Computed values

crystal & symmetry & system & method & ΔE$_{sub}$ [eV] \\
\hline
Al$_{2}$PAs & Cm, no. 8 & cadmium on the aluminum site (CdAl) (next to 1 As and 3 P), under -3.6% of biaxial strain in the (11-20) plane ({110} on the underlying cubic axes), 1 in 18 & PBEsol & 1.79 \\